First-principles data

According to r2SCAN+U shifted to the HSE06 gap, Y₂NiPtO₆ (yttrium nickel platinum oxide) (No. 14) has a refractive index at long wavelengths of 2.25, an electronic permittivity of 5.06, a refractive index at 589 nm of 2.33, a birefringence at long wavelengths of 0.064, a birefringence at 589 nm of 0.072 and a Abbe number of 22.
According to r²SCAN, Al₂Sn₂S₅ (aluminum tin sulfide) (No. 33) has an elastic constant (C11) of 57.8 GPa, an elastic constant (C12) of 7.5 GPa, an elastic constant (C13) of 14.8 GPa, an elastic constant (C22) of 48.9 GPa, an elastic constant (C23) of 18.4 GPa and an elastic constant (C33) of 50.6 GPa.
At the r2SCAN+rVV10 level, Rb2PtH2 (R-3m) shows a mean Bader basin volume (Rb) of 30.2 Å³, a mean Bader basin volume (Pt) of 38.9 Å³ and a mean Bader basin volume (H) of 12.4 Å³.
According to r2SCAN+rVV10, SbSeCl₉ (No. 11) has a mean Bader charge (Sb) of 2.35 e, a mean Bader charge (Se) of 1.33 e and a mean Bader charge (Cl) of -0.41 e.